Simulation summary

crystal  system  method  remark  bond dissociation energy at 0 K [eV]
gas-phase dissociation nPrCOOH → CH3CH2CHC(O)OH + H  parent molecule: butyric acid  ωB97M-V//ωB97X-D3(BJ)  not checked against measurements  3.95
gas-phase dissociation SiH3(nPr) → SiH2(nPr) + H  -  CCSD(T)//ωB97X-D3(BJ)  not checked against measurements  3.93
reaction SeHCl(g) → SeCl(g) + H(g)  -  PBE0-D3(BJ)//ωB97X-D3(BJ)  not checked against measurements  2.91
gas-phase dissociation WCp(CO)2(NO) → WCp(CO)(NO) + CO  -  PBE0-D3(BJ)//ωB97X-D3(BJ)  not checked against measurements; a ground state's spin is unsure  2.82
gas-phase dissociation SnH2(NMe2) → SnH2 + NMe2  -  CCSD(T)//ωB97X-D3(BJ)  not checked against measurements  1.62
the gas-phase dissociation AlMe2(GeH3) → AlMe2 + GeH3  -  B2GP-PLYP-D3(BJ)//ωB97X-D3(BJ)  not checked against measurements  3.00
reaction AlH₂(OH₂)(g) → AlH(OH₂)(g) + H(g)  -  PBE0-D3(BJ)//ωB97X-D3(BJ)  not checked against measurements; a structure keeps a stray imaginary mode  2.33
the gas-phase dissociation CHBr3 → CBr3 + H  -  B2GP-PLYP-D3(BJ)//ωB97X-D3(BJ)  not checked against measurements  3.88
gas-phase dissociation MoCpCl(CO)2 → MoCp(CO)2 + Cl  -  ωB97M-V//ωB97X-D3(BJ)  not checked against measurements; a ground state's spin is unsure  3.96
reaction Si₂H₅(NiPr₂)(g) → NiPr₂(g) + Si₂H₅(g)  parent molecule: (diisopropylamino)disilane  PBE0-D3(BJ)//ωB97X-D3(BJ)  not checked against measurements  3.44
the gas-phase dissociation GeCl2(SMe2) → GeCl2 + Me2S  -  B2GP-PLYP-D3(BJ)//ωB97X-D3(BJ)  not checked against measurements  0.87
gas-phase dissociation Ir(EtCp)(CO)2 → Ir(CO)2 + EtCp  -  B2GP-PLYP-D3(BJ)//ωB97X-D3(BJ)  not checked against measurements  4.45